DFT results

With DFT (PBEsol), we obtain for CuGeSbTe (R3m) a theoretical bandgap energy of 0.00 eV. With HSE03, we obtain for BaCuZnSn (R3m) a density of states N(E) averaged over approximately EF ± 0.2 eV of 0.563 states/eV per atom and a Fermi-surface average of vF of 4.930 10⁵ m/s. Calculations on Mg4CuGa (I422) (under biaxial strain of +1.5% in the (100) plane) with HSE06 hybrid DFT (remark: doubtful) yield an E_strain of 0.931 meV per atom. Calculations on TiNb2N3 (P63mc) with r2SCAN meta-GGA yield an average volume per atom of 12.7 Å³/atom. Calculations on ScRuCoP2 (I-4m2) with DFT (PBEsol) yield an average volume per atom of 13.4 Å³/atom. Calculations on CsLiGeF6 (P312) with PBEsol+D3(BJ) yield a theoretical smallest valence-to-conduction band gap at the same k-point of 5.907 eV. Calculations on W3MoS2Se6 (P3m1) (+0.75% biaxial strain in the (0001) plane) with GFN1-xTB (tight binding) (remark: doubtful: it relaxed to a cell whose proportions differ from the given one's by over 8%) yield an E_strain of 1.271 meV per atom and an average in-plane normal stress (+ tensile, − compressive) of 1.443 GPa. Calculations on Cd2SSe (I41/amd) (+1.5% biaxial strain in the (001) plane, other dimensions held) with r2SCAN meta-GGA yield a mean nearest-neighbour distance of 2.735 Å, a smallest first-neighbour distance of cadmium of 2.703 Å and a maximum first-shell bond length around cadmium of 2.863 Å. With r2SCAN meta-GGA, we obtain for InB3Sb2As2 (Amm2) (remark: without LO-TO splitting) a highest optical phonon frequency at Γ of 609 cm^-1. With mTASK, we obtain for CdInAlSe4 (I-4) a theoretical bandgap energy of 2.94 eV. Calculations on AlB4P4Sb (I-4) with LAK yield a theoretical smallest valence-to-conduction band gap at the same k-point of 2.295 eV. With DFT (PBEsol), we obtain for Ba3Mg3AsP2H3 (R3) a static k value of 15.7. Calculations on Y2PtAg (P4/mmm) with DFT (PBEsol) yield a bulk modulus of 95 GPa. Calculations on Cs3Ag2Br (P4/mmm) with HSE06 hybrid DFT (remark: without LO-TO splitting) yield a highest optical phonon frequency at Γ of 75 cm^-1. Calculations on AlNbO4 (F-43m) with DFT (PBEsol) yield an arithmetic mean of the Voigt and Reuss shear moduli of 20.38 GPa, a Hill Young's modulus EH of 57.12 GPa, a stiffness matrix element C11 of 113.6 GPa, a stiffness matrix element C12 of 87.55 GPa and a stiffness matrix element C44 of 27.54 GPa. Calculations on Li3MoO3F3 (R3) (under biaxial strain of -2% in the (0001) plane) with DFT (PBEsol) yield a static k value of 9.6.